Simulation summary

Within DFT (r2SCAN), hexagonal LaNi4B (space group P6/mmm, no. 191) is found to have a ρ of 8.27 g cm⁻³, an energy relative to competing phases of -1 meV per atom, a crystal binding energy relative to isolated atoms of 5.15 eV/atom and a total DOS at the Fermi energy of 0.43 per eV per atom.
hexagonal Ac3Mg3Ni2Ag(21-31) surface (space group P-62m, no. 189) (ISPIN = 1) was studied in DFT (r2SCAN), where its γ_surf equals 0.88 J m⁻².
Within r2SCAN+rVV10, orthorhombic TlCdBr3 (space group Pnma, no. 62) is found to have a total magnetic moment per atom of 0.00 μB per atom.
Within DFT (r2SCAN), Heusler Pd2ZrAl(1 1 0) surface is found to have an electron work function of 3.89 eV.
Within r2SCAN+rVV10, rocksalt ruthenium monohydride(1 0 0) surface is found to have a γ_surf of 2.22 J m⁻².
trigonal ZnBe2N2 (space group P-3m1, no. 164) was studied in hybrid DFT (HSE06), where its calculated band gap equals 4.67 eV.
Within r2SCAN+rVV10, monoclinic CrUO5(SO4) (space group P2_1/c, no. 14) is found to have a formation enthalpy of -2.09 eV/atom.
Within DFT-PBE, the (0 0 1) surface plane of tetragonal ThSb2 (thorium diantimonide) (space group P4/nmm, no. 129) is found to have an electron work function of 4.68 eV.
Within hybrid DFT (HSE06), K3BiO4 (space group P2/c) is found to have a calculated band gap of 2.61 eV.
the titanium contact to the (110) face of silicon through a spacer of AlP 3 planes thick was studied in DFT-PBEsol, where its midgap state density (log10) equals 13.58 per eV and cm² and its work per unit area to separate the interface into two free surfaces equals 2.06 J m⁻².
Within DFT (r2SCAN), tetragonal LaReSi (space group P4/nmm, no. 129) is found to have a ρ of 8.81 g cm⁻³, a crystal binding energy relative to isolated atoms of 5.76 eV/atom and a total DOS at the Fermi energy of 0.771 per eV per atom.
3C-SiC:VV⁰ [cap: Ge, back: Sn, strain (%): (−1, −1, +0.5)] was studied in VASP (PBE), where its ZFS parameter D equals 1677 MHz, its C-13 Fermi contact constant AFC at C1 equals 81.2 MHz and its anisotropic hyperfine constant b of ¹³C at C1 equals 18.6 MHz.